Computed values

Formula & Case & Theory & Remark & Fermi-referenced Ru 3d5/2 XPS binding energy calibrated to a single measured peak [eV] & Ru 3d5/2 core-level shift with respect to the substrate line [eV] & Initial-state part of BE(Ru 3d5/2) − BE(substrate Ru 3d5/2) [eV] & Core-hole screening contribution to the Ru 3d5/2 BE shift relative to the substrate signal [eV] \\
\hline
Ru(0001), with a full layer of H in fcc hollows & surface Ru atom (bonded to H and 9 Ru, and to C of the adsorbate; level with the adsorbate-free surface's top heavy atom) beside reacted 3-hexyne (turned into C6H11 (with H from the slab, on H and Ru)), coverage 0.99 per nm² & r2SCAN ΔSCF on r2SCAN+rVV10 geometries & its lab check passed, but had no case like this; other products may be lower & 279.78 & -0.21 & -0.21 & 0.00 \\